First-principles data

| formula | symmetry | case | method | lowest of the three local vibrational mode energies of Br (host atoms fixed) [meV] | second-lowest of the three local vibrational mode energies of Br (host atoms fixed) [meV] | highest of the three localised-mode energies of bromine (frozen host) [meV] |
|---|---|---|---|---|---|---|
| Ni2Al3 | P-3m1, #164 | bromine trapped by the nickel vacancy, Br next to 7 Al | r2SCAN meta-GGA | 14 | 14 | 29 |
| Ni | Fm-3m, #225 | interstitial Br atom, ferromagnetic, most stable site, Br next to 6 Ni, host Ni displaced off the lattice sites | RPBE | 26 | 26 | 32 |